First-principles data

Crystal, Space group, Case, Method, "Nearest-neighbour Mo–Te distance, charge state +2 [angstrom]", "off-center distance of the Mo dopant, charge state +2 [angstrom]", "Nearest-neighbour Mo–Te distance, charge state +1 [angstrom]", "off-center distance of the Mo dopant, charge state +1 [angstrom]", "Nearest-neighbour Mo–Te distance, charge state -1 [angstrom]", "off-center distance of the Mo dopant, charge state -1 [angstrom]"
Mg3CdTe4, P-43m, "Mo on Mg's site, an ordered alloy", r2SCAN+rVV10, 2.67, 0.02, 2.74, 0.11, 2.85, 0.01